{"formula": "BN", "sg": "#187", "case": "sheet, number of layers: 5", "xc": "SCAN", "VBM depth below vacuum [eV]": 6.02}
{"formula": "B3 AlP", "case": "(1 1 0)-oriented surface, d_slab = 3.9 Å", "xc": "DFT (PBE)", "VBM depth below vacuum [eV]": 6.05}
{"formula": "TaAlO₄", "sg": "#12", "case": "(1 1 0)-oriented surface, d_slab = 3.6 Å", "xc": "DFT (PBE)", "VBM depth below vacuum [eV]": 7.30}
{"formula": "In5GaTe3Se3", "sg": "Cm", "case": "sheet, 2 layers", "xc": "vdW-DF-C09", "remark": "doubtful", "VBM depth below vacuum [eV]": 5.19}
{"formula": "Zn₃S₂Se", "sg": "#44", "case": "(1 0 0)-oriented surface, d_slab = 9.6 Å", "xc": "HSE06@PBE", "VBM depth below vacuum [eV]": 6.66}
{"formula": "Na3As-type Rb₃As", "sg": "#194", "case": "(0001)-oriented surface, d_slab = 5.4 Å", "xc": "r2SCAN meta-GGA", "VBM depth below vacuum [eV]": 1.89}
{"formula": "Sc₂CSe", "sg": "#166", "case": "(11-20)-oriented surface, d_slab = 3.5 Å", "xc": "DFT (PBE)", "VBM depth below vacuum [eV]": 4.22}
{"formula": "BiSnSbSe₄", "case": "sheet", "xc": "SCAN", "VBM depth below vacuum [eV]": 5.68}